DFT results

Calculations on the (100) Ba2Ir2InSn3 surface [No. 8] (terminated by half a layer of Ba, with InSn beneath and, on the other side, terminated by half a layer of Ba, with Ba and 2 Sn beneath) with DFT-r2SCAN yield a mean specific surface energy of 0.70 J m⁻² and an isotropic part of the mean tensile surface stress of 0.3 N/m.
With r2SCAN with HSE06 band edges, we obtain for Al on S's site in CuAlS2 [P-4m2] a full width at half maximum of the emission band at 300 K for electron capture at charge +1 of 0.28 eV.
Calculations on the (10-1) Ca3Al2TiO8 surface [No. 4] (CaAl-terminated, with O beneath) with DFT-r2SCAN yield a γ_surf of 1.91 J m⁻².
With DFT-r2SCAN, we obtain for the V_Mg^{0} defect in MgPd2 [No. 62] (Mg-rich chemical potentials) a formation energy of 3.00 eV.
Calculations on the (001) surface of Hg3ZrS2Cl6 [P21/c] (ending in Hg over SCl) with r2SCAN+rVV10 yield a γ_surf of 0.41 J m⁻².
With r2SCAN+rVV10 with HSE06 band edges, we obtain for the V_Er defect in CsErZnSe3 [No. 63] (remark: further charges may be stable) a non-4f unpaired-electron count for net charge +1 of 0.00, a non-4f unpaired-electron count for net charge -1 of 0.00, a non-4f unpaired-electron count for net charge -2 of 1 and a non-4f unpaired-electron count for net charge -3 of 0.00.
Calculations on diffusion of the S_O-V_O complex in SiO2 (α-quartz, neutral) with DFT-HSE06 (remark: At the highest saddle the closed shell isn't the lowest electronic state; this method missed its lab check) yield a migration barrier along [0 0 1] of 5.33 eV.
With r2SCAN with HSE06 band edges, we obtain for the O_i defect in Ca2Pt3O8 [No. 166] (at the chemical potentials of the host's decomposition phases) (remark: further charges may be stable) a defect formation energy of the 0 charge state for E_F at the valence band edge of 1.71 eV.